DFT results

Compound  Space group  System  Theory  Result
Mg3WRh4  I4/mmm  (100) surface, 4.3 Å film  r²SCAN  mean nearest-neighbor separation 2.557 Å; film thickness measured between the outermost atomic centers 3.564 Å; closest atom–atom distance 2.378 Å
La2InGa  Fm-3m, no. 225  (110)-oriented surface, 8.1 Å film  r²SCAN  mean nearest-neighbor separation 3.277 Å; film thickness measured between the outermost atomic centers 6.109 Å; closest atom–atom distance 3.224 Å
MnAg3S4  I-42m, no. 121  (100)-oriented surface, 8.4 Å film  r²SCAN  mean nearest-neighbor separation 2.257 Å; film thickness measured between the outermost atomic centers 8.650 Å; closest atom–atom distance 2.077 Å
MgAg3  -  thin (0001)-oriented layer, about 7 Å thick, with Cu for the outermost Ag  PBEsol  mean nearest-neighbor separation 2.667 Å; thickness d from the bottommost to the topmost atom 4.614 Å; nearest-neighbor distance between a substituted site and the rest of the film 2.585 Å
PtNiAgAl3  P3m1  (11-20) surface, 8.6 Å film  r²SCAN  mean nearest-neighbor separation 2.460 Å; film thickness measured between the outermost atomic centers 7.316 Å; closest atom–atom distance 2.325 Å
Al2MoO6  P42/mnm  (100) surface, 9.0 Å film  HSE06  mean nearest-neighbor separation 1.812 Å; film thickness measured between the outermost atomic centers 8.712 Å; closest atom–atom distance 1.733 Å
TiSn3S2Se6  Cm, no. 8  two-dimensional (2D) nanosheet, 2 layers  HSE06+D3  mean nearest-neighbor separation 2.593 Å; thickness d from the bottommost to the topmost atom 9.518 Å; average interlayer spacing 6.309 Å
In2GaN3  P-3m1, no. 164  (10-10)-oriented surface, 11.1 Å film  r²SCAN  mean nearest-neighbor separation 2.145 Å; film thickness measured between the outermost atomic centers 10.24 Å; closest atom–atom distance 1.940 Å
Cr4AlTe8  F-43m  (001) surface, 5.5 Å film  r²SCAN  mean nearest-neighbor separation 2.640 Å; film thickness measured between the outermost atomic centers 3.094 Å; closest atom–atom distance 2.618 Å
LaI3  Cmcm, no. 63  two-dimensional (2D) nanosheet, 2 layers  r²SCAN+D3(BJ)  mean nearest-neighbor separation 3.249 Å; thickness d from the bottommost to the topmost atom 11.92 Å; average interlayer spacing 7.092 Å
Pt3TeSe5  R3, no. 146  two-dimensional (2D) nanosheet, 2 layers  r²SCAN+D3(BJ)  mean nearest-neighbor separation 2.528 Å; thickness d from the bottommost to the topmost atom 8.212 Å; average interlayer spacing 5.440 Å
NiAgCu2In2  P3m1, no. 156  (11-20)-oriented surface, 6.6 Å film  r²SCAN  mean nearest-neighbor separation 2.561 Å; film thickness measured between the outermost atomic centers 5.053 Å; closest atom–atom distance 2.427 Å
PtSSe  P-3m1, no. 164  two-dimensional (2D) nanosheet, 1 layer  r²SCAN+D3(BJ)  mean nearest-neighbor separation 2.437 Å; thickness d from the bottommost to the topmost atom 2.575 Å; cell length a 3.605 Å
YInI6  C2, no. 5  two-dimensional (2D) nanosheet, 2 layers  HSE06+D3  mean nearest-neighbor separation 2.943 Å; thickness d from the bottommost to the topmost atom 10.62 Å; average interlayer spacing 7.172 Å
La3Bi2S  P-3m1, no. 164  (11-20)-oriented surface, 4.5 Å film  r²SCAN  mean nearest-neighbor separation 2.964 Å; film thickness measured between the outermost atomic centers 2.870 Å; closest atom–atom distance 2.766 Å
LiLuSTe  P3m1, no. 156  (11-20)-oriented surface, 6.1 Å film  HSE06  mean nearest-neighbor separation 2.514 Å; film thickness measured between the outermost atomic centers 4.595 Å; closest atom–atom distance 2.320 Å